Calculated properties

## MoSBr (space group F-43m, no. 216)
r²SCAN+rVV10 results
mean atomic volume: 20.6 Å3/atom

## Nb6RuPd (space group Pm-3, no. 200)
LDA results
net spin moment: 0.00 μB per atom

## PbZr2GeO8 (space group I-42m, no. 121)
r2SCAN results
mean atomic volume: 11.4 Å3/atom

## Li2Sn5 (space group P4/mbm), wavelength: 633, thickness: 10
r²SCAN+rVV10, from the optical spectrum results
intraband plasma frequency: 7.70 eV